Computed values

Q: What does r²SCAN+rVV10 give for BaCaSn2Cl8 (space group P-1)?
A: The chlorine 3p band centre (filled states only, valence band top at zero) is -2.24 eV.

Q: What does r²SCAN+rVV10 give for InCs₄Cl₅ (space group I4)?
A: The chlorine 3p band centre (filled states only, valence band top at zero) is -2.03 eV.

Task: estimate the r²SCAN+U result for Nb₆UKCl₁₈ (space group R3).
Answer: niobium 4d band centre (filled states only, valence band top at zero) -3.34 eV, electron occupation of the 3p subshell per chlorine atom 5.3 and chlorine 3p band centre (filled states only, valence band top at zero) -4.62 eV

Task: estimate the r²SCAN+rVV10 result for UCaRb₂Se₄ (space group P2/m).
Answer: selenium 4p band centre (filled states only, valence band top at zero) -2.37 eV

Q: What does r²SCAN+rVV10 give for SnCd₂GeAs₄ (space group I4̄)?
A: The germanium 4s band centre (filled states only, valence band top at zero) is -9.64 eV, the electron occupation of the 4p subshell per germanium atom is 2.4, the electron occupation of the 4s subshell per arsenic atom is 1.7, the arsenic 4s band centre (filled states only, valence band top at zero) is -10.85 eV, the electron occupation of the 4p subshell per arsenic atom is 4.0 and the arsenic 4p band centre (filled states only, valence band top at zero) is -2.70 eV.

Q: What does r²SCAN+rVV10 give for BeLaRbSe₃ (space group Cmcm)?
A: The selenium 4p band centre (filled states only, valence band top at zero) is -1.44 eV.

Q: What does r²SCAN+rVV10 give for BiAlCdTe (space group R3m)?
A: The bismuth 6p band centre (filled states only, valence band top at zero) is -2.10 eV, the electron occupation of the 5s subshell per tellurium atom is 1.8, the tellurium 5s band centre (filled states only, valence band top at zero) is -11.46 eV, the electron occupation of the 5p subshell per tellurium atom is 4.9 and the tellurium 5p band centre (filled states only, valence band top at zero) is -2.74 eV.

Task: estimate the r²SCAN+rVV10 result for CH₂ClI (space group Pna2₁).
Answer: chlorine 3p band centre (filled states only, valence band top at zero) -2.78 eV

Task: estimate the r²SCAN+rVV10 result for SnTe₂ (tin ditelluride) (space group Ibam).
Answer: tellurium 5p band centre (filled states only, valence band top at zero) -1.91 eV

Task: estimate the r²SCAN+rVV10 result for ZnTl₂GeSe₄ (space group I4̄2m).
Answer: germanium 4s band centre (filled states only, valence band top at zero) -9.62 eV, electron occupation of the 4p subshell per germanium atom 2.3, electron occupation of the 4p subshell per selenium atom 4.6 and selenium 4p band centre (filled states only, valence band top at zero) -2.40 eV

Q: What does r2SCAN give for HgCu₂SiSeS₃ (space group Cm)?
A: The selenium 4p band centre (filled states only, valence band top at zero) is -3.60 eV, the electron occupation of the 3p subshell per sulfur atom is 4.8 and the sulfur 3p band centre (filled states only, valence band top at zero) is -4.20 eV.

Q: What does r²SCAN+rVV10 give for SnLiRbTe₂ (space group C2/m)?
A: The tellurium 5s band centre (filled states only, valence band top at zero) is -10.47 eV, the electron occupation of the 5p subshell per tellurium atom is 4.8 and the tellurium 5p band centre (filled states only, valence band top at zero) is -1.79 eV.

Q: What does r²SCAN+rVV10 give for Cs2Ce2Se5 (space group Cmce)?
A: The selenium 4p band centre (filled states only, valence band top at zero) is -1.84 eV.

Task: estimate the r²SCAN+rVV10 result for PuRbGeSe₃ (space group P2₁/m).
Answer: germanium 4s band centre (filled states only, valence band top at zero) -7.63 eV, electron occupation of the 4p subshell per germanium atom 2.1, electron occupation of the 4p subshell per selenium atom 4.6 and selenium 4p band centre (filled states only, valence band top at zero) -2.68 eV

Task: estimate the r²SCAN+rVV10 result for TlH₂I₄ (space group P1).
Answer: iodine 5p band centre (filled states only, valence band top at zero) -1.56 eV

Q: What does r²SCAN+rVV10 give for Th₂GaTl₃Te₆ (space group C2/m)?
A: The tellurium 5p band centre (filled states only, valence band top at zero) is -2.69 eV.

Q: What does r²SCAN+rVV10 give for TiTlLiTe₃ (space group P2₁/m)?
A: The tellurium 5s band centre (filled states only, valence band top at zero) is -11.03 eV, the electron occupation of the 5p subshell per tellurium atom is 4.6 and the tellurium 5p band centre (filled states only, valence band top at zero) is -2.54 eV.

Task: estimate the r²SCAN+rVV10 result for Rb2SeBr2Cl4 (space group I4/mmm).
Answer: chlorine 3p band centre (filled states only, valence band top at zero) -1.89 eV

Task: estimate the r²SCAN+U+rVV10 result for Fe₂TlCl₆ (space group C2).
Answer: chlorine 3p band centre (filled states only, valence band top at zero) -2.63 eV

Task: estimate the r²SCAN+rVV10 result for CrSc₂K₃Se₆ (space group C2/m).
Answer: selenium 4p band centre (filled states only, valence band top at zero) -2.13 eV

Q: What does r2SCAN give for CdCu₂GeTe₂S₂ (space group C2)?
A: The sulfur 3p band centre (filled states only, valence band top at zero) is -4.21 eV.

Task: estimate the r²SCAN+rVV10 result for diindium pentatelluride(II).
Answer: tellurium 5p band centre (filled states only, valence band top at zero) -2.35 eV

Task: estimate the r²SCAN+rVV10 result for ordered GeTe₀.₈S₀.₂ (space group Imm2).
Answer: tellurium 5p band centre (filled states only, valence band top at zero) -3.45 eV, electron occupation of the 3p subshell per sulfur atom 4.4 and sulfur 3p band centre (filled states only, valence band top at zero) -3.85 eV

Q: What does r²SCAN+rVV10 give for UHgSr₂S₅ (space group Cmc2₁)?
A: The sulfur 3p band centre (filled states only, valence band top at zero) is -3.07 eV.

Q: What does r²SCAN+U give for CsSrUCl6 (space group P-31c)?
A: The chlorine 3p band centre (filled states only, valence band top at zero) is -4.02 eV.

Q: What does r²SCAN+rVV10 give for C₈H₁₂I₂Se (space group C2/c)?
A: The iodine 5p band centre (filled states only, valence band top at zero) is -1.77 eV.

Q: What does r²SCAN+rVV10 give for PaRb₂I₂Br₄ (space group I4/mmm)?
A: The iodine 5p band centre (filled states only, valence band top at zero) is -2.90 eV, the electron occupation of the 4p subshell per bromine atom is 5.4 and the bromine 4p band centre (filled states only, valence band top at zero) is -3.49 eV.

Task: estimate the r²SCAN+rVV10 result for InTlCs₂I₄ (space group P2/m).
Answer: indium 5s band centre (filled states only, valence band top at zero) -2.50 eV, electron occupation of the 5p subshell per indium atom 0.9, electron occupation of the 5p subshell per iodine atom 5.5 and iodine 5p band centre (filled states only, valence band top at zero) -1.57 eV

Q: What does r²SCAN+rVV10 give for ULiKTe₃ (space group Cmcm)?
A: The tellurium 5s band centre (filled states only, valence band top at zero) is -10.27 eV, the electron occupation of the 5p subshell per tellurium atom is 4.6 and the tellurium 5p band centre (filled states only, valence band top at zero) is -1.84 eV.

Q: What does r²SCAN+U+rVV10 give for InMn₂TlBr₈ (space group C2/m)?
A: The indium 5s band centre (filled states only, valence band top at zero) is -6.41 eV, the electron occupation of the 5p subshell per indium atom is 1.5, the electron occupation of the 4p subshell per bromine atom is 5.5 and the bromine 4p band centre (filled states only, valence band top at zero) is -1.86 eV.

Q: What does r²SCAN+rVV10 give for TiTeSe4 (space group P2/m)?
A: The selenium 4p band centre (filled states only, valence band top at zero) is -3.00 eV.

Task: estimate the r²SCAN+rVV10 result for YKRb₂Cl₆ (space group P2₁/c).
Answer: chlorine 3p band centre (filled states only, valence band top at zero) -0.75 eV